First-principles data

crystal & symmetry & case & functional & remark & energy of substitution [eV] \\
\hline
MoVS$_4$ & P$\bar{6}$m2, No. 187 & $\mathrm{Bi_{V}}$, 1 in 4 & PBE+D3(BJ) & - & 5.04 \\
Li & Im$\bar{3}$m, No. 229 & $\mathrm{Y_{Li}}$, 1 in 54 & PW91 & - & 0.75 \\
SrCaCu$_2$Sb$_2$ & P$\bar{3}$m1, No. 164 & $\mathrm{Pb_{Cu}}$, 1 in 8 & DFT-PBE & - & 1.68 \\
fcc Sr & - & $\mathrm{Ca_{Sr}}$, 1 in 27 & PET-OMat-S+D3(BJ) (machine-learned potential) & - & 0.07 \\
Na$_4$HgP$_2$ & R$\bar{3}$m, No. 166 & $\mathrm{C_{P}}$, 1 in 8 & DFT-PBEsol & - & 4.54 \\
LiFeP & P4/nmm, No. 129 & $\mathrm{Ni_{Fe}}$, 1 in 8 & PET-OMat-S (machine-learned potential) & - & -0.15 \\
Hf3TiN4 & P-1 & V substituting for Hf (site 2 of 2), under +1.5% of biaxial strain in the (010) plane ({110} on the underlying cubic axes), 1 in 12 & MACE-MPA-0 (machine-learned potential) & - & 1.64 \\
MgCd$_2$S$_3$ & P6$_3$mc, No. 186 & $\mathrm{In_{Cd}}$ (site 2 of 2), 1 in 12 & DFT-r2SCAN & - & 1.19 \\
rocksalt RbI & - & $\mathrm{Te_{I}}$, 1 in 16 & MACE-MPA-0 (machine-learned potential) & - & 1.78 \\
HfZrSi$_2$O$_8$ & I$\bar{4}$m2, No. 119 & $\mathrm{Ge_{Si}}$ (site 2 of 2), 1 in 8 & DFT-PBEsol & - & 3.76 \\
Nb$_4$As$_3$P & C2, No. 5 & $\mathrm{Se_{As}}$ (site 2 of 2), 1 in 12 & DFT-PBEsol & doubtful: it includes the strain energy of another functional's geometry & -0.09 \\
HfTe$_2$ & P$\bar{3}$m1, No. 164 & $\mathrm{Cl_{Te}}$, 1 in 18 & PBE+D3(BJ) & - & -1.00 \\
Ge$_3$Si$_5$ & P3m1, No. 156 & $\mathrm{P_{Si}}$ (site 1 of 5), under -3% of biaxial strain in the (0001) plane, 1 in 20 & SevenNet-l3i5 (machine-learned potential) & - & 0.17 \\
MgCdZn$_2$S$_4$ & R3m, No. 160 & $\mathrm{In_{Zn}}$ (site 2 of 2), 1 in 8 & DFT-PBE & doubtful & 1.42 \\
GeSi3O8 & Cmmm & Ga substituting for Si (site 1 of 2), 1 in 6 & DFT-PBE & doubtful: it includes the strain energy of another functional's geometry & 4.14 \\
beta-Si$_3$N$_4$ & - & $\mathrm{O_{N}}$ (site 2 of 2), 1 in 24 & SevenNet-0 (machine-learned potential) & - & -1.53 \\